DFT (r2SCAN) predicts that ScCoPtGa (space group F-43m) has a nearest neighbours (Co–Ga) of 2.69 Å, a nearest neighbours (Sc–Co) of 2.69 Å and a nearest neighbours (Sc–Pt) of 2.69 Å.